First-principles data

Task: estimate the r2SCAN with a full core hole result for an O atom (of a hydroxyl; neighbours Zn at 2.04 Å (which has 4 O), In at 2.21 Å (6 O), In at 2.25 Å (6 O); H at 1.008 Å; 1.01 Å from the defect) at interstitial H (charge +1; as a hydroxyl; nearest metals In at 2.3 Å, Zn at 2.5 Å, In at 2.6 Å, In at 2.6 Å and In at 2.9 Å) in amorphous In-Zn oxide (In:Zn = 1:1) (1 eV broadening, energy scale calibrated to ZnO's measured peak) (remark: not checked against measurements; a learned potential made the glass).
Answer: O K-edge absorption intensity at the top of peak 1 of 2 (as a cross section) 0.72 Mb and oxygen K-edge photoabsorption cross section at peak 2 of 2 1.32 Mb

Task: estimate the ωB97M-V//r2SCAN+rVV10 result for TiCl4 on a clean Ge(111) slab with a (2×2) adatom–rest-atom structure (coverage 0.60 per nm², reacted: split into TiCl3 (on Ge) and Cl (on Ge), 1 Ti-Cl bond opened) (remark: the same calculation in r2SCAN+rVV10 missed its lab check; other products may be lower).
Answer: reaction energy for chemisorption from the gas, with reaction at the surface (negative = exothermic) -1.40 eV

Task: estimate the a collision-limit estimate on r2SCAN-D4//PBE0-D3(BJ) result for the gas-phase reaction InEtCl2 → InCl2 + Et (remark: not checked against measurements).
Answer: upper limit of log10 k∞ (k∞ in s⁻¹) at 200 °C -4.5, upper limit of log10 k∞ (k∞ in s⁻¹) at 300 °C -0.4 and upper limit of log10 k∞ (k∞ in s⁻¹) at 400 °C 2.6

Q: What does r2SCAN+rVV10 give for manganese cluster (n = 6) on a monolayer WS2 support (most stable structure that is 3D or stands on the surface)?
A: The shortest Mn-Mn distance in the cluster is 2.59 Å, the min. distance to a surface sulfur atom is 2.26 Å, the Bader charge transfer from the cluster to the support (positive when the cluster loses electrons) is 1.69 e, the net spin magnetisation of the cluster by Hirshfeld partitioning is 3.2 μ_B and the cluster–support adhesion energy, E_adh (gas-phase cluster fixed in the adsorbed geometry as reference, positive for binding) is 3.16 eV.

Q: What does r2SCAN+rVV10 give for the reaction O-H* + HfCl4 → O-HfCl3* + HCl at a full inhibitor layer of 3-hexyne (bound by hexyne + H* → C6H11*; 2.7 per nm²) on a-TiO2 with a surface OH coverage of 4.1 per nm² (A = 1.46 nm² per cell) (remark: not checked against measurements; one patch of a glass that a learned potential made)?
A: The adsorbed-product state energy with respect to the isolated reactants is -0.98 eV.

Q: What does HSE06 give for a gallium interstitial (Ga_i) in wurtzite gallium(III) nitride in P63mc (charge +2, spin 1/2, about C3v symmetry, nucleus: Ga with 3 N at 1.94 to 1.95 Å and 6 Ga at 2.43 to 2.51 Å, part of the defect and with the most spin) (remark: the isotropic part lacks core polarization)?
A: The smallest-magnitude principal value of the ⁶⁹Ga hyperfine tensor is 3892 MHz, the middle principal value of A(⁶⁹Ga) by magnitude is 3892 MHz and the largest-magnitude principal value of the ⁶⁹Ga hyperfine tensor is 4126 MHz.

Q: What does r2SCAN-D4//ωB97X-D3(BJ) give for the gas-phase dissociative electron attachment e⁻ + FeI2(CO)4 → FeI(CO)4 + I⁻ (remark: not checked against measurements)?
A: The thermochemical threshold Eth(0 K) is -1.53 eV.

Task: estimate the transition-state theory on rev-vdW-DF2//r2SCAN+rVV10 result for the reaction PH3(g) → PH2* + H* (dissociative adsorption) at two bonded surface atoms (bare Si and bare Si) on otherwise H-terminated Si(110) (A = 1.25 nm² per surface cell) (remark: r2SCAN+rVV10 missed its lab check on barriers).
Answer: base-10 logarithm of the per-site rate (s⁻¹, per free site) of barrier crossing from the gas at 1 Torr and 400 °C 4.7, base-10 logarithm of the per-site rate (s⁻¹, per free site) of barrier crossing from the gas at 1 Torr and 600 °C 4.2, base-10 logarithm of the per-site rate (s⁻¹, per free site) of barrier crossing from the gas at 1 Torr and 800 °C 3.9, base-10 logarithm of the per-site rate (s⁻¹, per free site) of barrier crossing from the gas at 1 Torr and 1000 °C 3.7, log10 of the rate coefficient in s⁻¹ for crossing the barrier out of the adsorbed state at 400 °C 9.1 and log10 of the rate coefficient in s⁻¹ for crossing the barrier out of the adsorbed state at 600 °C 10.0

Task: estimate the ωB97M-V/SMD//B3LYP-D4 result for the third transition state in the aqueous cleavage of the Si-F bond of Si(OSiH3)3-F (a cluster model of fluorinated SiO2) by water (helped by F⁻) (3 further explicit waters, etchant at 1 mol/L, associative path; at this point: Si-F breaks).
Answer: WBI of the Si–F bond to the leaving group 0.20, intrinsic atomic orbital partial charge on the central silicon atom 1.90 e and intrinsic atomic orbital (IAO) charge of the departing fluorine -0.65 e

Q: What does r2SCAN+rVV10 give for a full inhibitor layer of pivalic acid (bound by tBuCOOH + OH* → C5H9O2* + H2O) on amorphous Al2O3 with 7.2 OH per nm² (1.11 nm² cell, 3.6 molecules per nm²) (remark: one patch of a glass that a learned potential made; the slab has a lower form)?
A: The mean oxygen-aluminum bond length to the surface is 1.94 Å, the mean carbon-aluminum bond length to the surface is 2.37 Å, the mean qB of the largest adsorbed fragment of each molecule is -0.88 e and the change in the surface-normal dipole moment per cell compared with the uninhibited surface, positive if its positive end is on the vacuum side is 0.47 e Å.

Task: estimate the PBE0-D3(BJ)//ωB97X-D3(BJ) result for gaseous RuI(CO) (name: carbonyliodoruthenium) (remark: not checked against measurements; a ground state's spin is unsure).
Answer: vertical ionization energy 8.49 eV, adiabatic ionization energy (AIE) 8.10 eV and adiabatic electron affinity Eea 2.60 eV

Q: What does one-shot HSE06 on r2SCAN+rVV10 orbitals and geometries give for an unsupported (112) nanosheet comprising 8 cationic layers of t-ZrO2 (P42/nmc) (1 adsorbed HF per face per 37 Å² surface unit cell, indices based on a 3.6 × 3.6 × 5.2 Å unit cell) (remark: not checked against measurements; it may have no barrier to the lower form; sensitive to the arrangement of H; only metastable; the k-mesh can miss a band edge)?
A: The ionization energy averaged over both surfaces is 9.06 eV, the Eea averaged over the two sides is 3.31 eV and the theoretical band-gap energy (counting any surface states) is 5.75 eV.

Q: What does r2SCAN give for interstitial Rh in amorphous HfO2 (averaged over cells with only the lowest-energy site of each counted) (remark: not checked against measurements; a learned potential made the glass)?
A: The (3+/+) charge transition level above the VBM is 1.38 eV, the (+/0) charge transition level above the VBM is 2.83 eV and the (0/−) charge transition level above the VBM is 2.99 eV.

Task: estimate the r2SCAN+rVV10 result for a free-standing (111) slab of polar orthorhombic (Pca21) HfO2 with 8 cation layers (P ∥ c, 4 × (O → 2 F) per face, 45 Å² cell) (remark: not checked against measurements).
Answer: mean bond length of F bound to 1 cation (at the polarization's positive face) 1.88 Å, mean Bader charge of F bound to 1 cation (at the polarization's positive face) -0.65 e, avg. F bond length (F CN = 2, positive polar face) 2.13 Å, mean Bader charge qB of μ_2-F at the surface on the positive side of the polarization -0.74 e, avg. F bond length (F CN = 3, positive polar face) 2.25 Å and mean Bader charge qB of μ_3-F at the surface on the positive side of the polarization -0.79 e

Q: What does PBEsol on rescaled r2SCAN geometries give for a self-supporting film (orientation (110), thickness 0.21 nm) of ruthenium aluminide in Pm-3m (1 atom thick, at 300 K, current in the [1-10] direction) (remark: not checked against measurements)?
A: The ballistic conductance per unit width is 4.84 G₀/nm, the Sharvin conductance per unit cross section GSh/A is 1.78 ×10¹⁵ S/m², the ratio of ballistic conductance per cross-sectional area to that of the bulk is 1.30, the σ/σ_bulk (same constant τ) is 1.75 and the ratio of majority-spin to total ballistic conductance is 41 %.

Q: What does r2SCAN+rVV10 on rescaled rev-vdW-DF2 geometries give for Ru in place of one Al atom in the top plane of the Al-terminated Al3Ti(110) surface (remark: the same calculation in rev-vdW-DF2 missed its lab check on pure metals)?
A: The energy to replace one aluminum atom with ruthenium using the elemental solids as reservoirs is 0.78 eV and the impurity segregation energy, E(this site) − E(same site type 5.4 Å deep) is 0.45 eV.

Task: estimate the r2SCAN with a full core hole result for an O atom (of a hydroxyl; neighbours Zn at 1.97 Å (which has 5 O), In at 2.25 Å (6 O); H at 0.983 Å; 0.98 Å from the defect) at interstitial H (charge +1; as a hydroxyl; nearest metals Ga at 2.3 Å, Zn at 2.5 Å, In at 2.5 Å, Ga at 2.6 Å and Zn at 2.9 Å) in amorphous In-Ga-Zn oxide (In:Ga:Zn = 2:1:2) (1 eV broadening, energy scale calibrated to ZnO's measured peak) (remark: such values missed their lab check; a learned potential made the glass).
Answer: O K-edge onset energy (σ = 0.25 Mb) 533.37 eV, E_centroid (O K-edge XAS, 528–548 eV) 539.30 eV and E_peak of the O K-edge absorption (single peak) 537.3 eV

Q: What does ωB97M-V/SMD//B3LYP-D4 give for the intermediate in the aqueous cleavage of the Zn-O bond of Zn(OH)(H2O)2-OZn(OH)(H2O)2 (a cluster model of an oxide of In, Ga, Zn or Sn, such as IGZO or ITO) by HO2⁻ (keeping its O-O bond) (3 further explicit waters, etchant at 1 mol/L, a path on which the metal first binds the new group; at this point: with the bond whole and a new group other than water on the metal)?
A: The WBI of the Zn–O bond to the leaving group is 0.15, the intrinsic atomic orbital partial charge on the central zinc atom is 1.54 e and the intrinsic atomic orbital (IAO) charge of the departing oxygen is -1.10 e.

Q: What does r2SCAN give for Si at the coincidence interface of Rh(111) with O-terminated α-quartz SiO2(0001) (one solute atom per 0.81 nm², matched at 13:4 surface cells, rotated by 13.9°, SiO2 strained by -1.5% and -1.5%) (remark: not checked against measurements; an idealized interface, with no sites tried inside the SiO2; a lower, rearranged form isn't counted; the host has moments that may be an artifact; the fracture surfaces are metastable; the bare oxygen-rich face may have a lower form)?
A: The free-surface segregation energy in rhodium, solute on the Rh fracture surface, referenced to a bulk substitutional site (negative if bound) is -1.13 eV.

Q: What does r2SCAN give for an O atom (bonded to 2 Hf at 2.06 to 2.07 Å and 1 Pt at 2.21 Å; 2.3 Å into the amorphous HfO2 from the electrode's outer plane) in a stack of amorphous HfO2 between Pt(111) electrodes (remark: one small model of the interface; the stack has a lower, rebuilt form)?
A: The O Bader charge (ground state) is -1.22 e and the change in the atom's electron count on creating its core hole, for bands within about 1 eV of the Fermi level is -0.03.

Task: estimate the r2SCAN result for a palladium dopant on a nickel site (PdNi) in orthorhombic nickel monosilicide in Pnma (remark: not checked against measurements).
Answer: lowest eigenvalue of the elastic dipole tensor (positive for lattice expansion) 6.6 eV, second-largest principal component of the elastic dipole tensor (positive if the defect expands the lattice) 6.6 eV and maximum eigenvalue of the elastic dipole tensor Pij (positive = expansive) 7.8 eV

Task: estimate the ωB97M-V//ωB97X-D3(BJ) result for the gas-phase dissociative ionization e⁻ + As(SiMe3)Cl2 → As(SiMe3)Cl + Cl⁺ + 2 e⁻ (remark: not checked against measurements).
Answer: thermochemical threshold Eth(0 K) 16.24 eV

Task: estimate the DLPNO-CCSD(T)/CBS//B3LYP-D4 plus ωB97M-V/SMD solvation with no outer waters result for the formation of [As(C2O4)(OH)] from [As(OH)3] and C2H2O4 in aqueous solution with release of 2 H2O (ligand, in any protonation state: oxalate) (remark: not checked against measurements, and ωB97M-V/SMD's mean absolute error on binding constants is 8.1 log units).
Answer: logarithm of the equilibrium constant (log_10 K) at 25 °C 1.3

Q: What does LAK give for CaSn3 in Pm-3m (r2SCAN structure) (remark: the lattice has imaginary phonons at 295 K in one or more functionals)?
A: The resistivity–mean free path product, constant-λ approximation is 18.2 ×10⁻¹⁶ Ω m².